Simulation summary

[B2GP-PLYP-D3(BJ)//ωB97X-D3(BJ)] gas-phase dissociative ionization e⁻ + SiH2(nBu) → SiH(nBu)⁺ + H + 2 e⁻ (remark: not checked against measurements): 0 K thermochemical threshold energy = 10.32 eV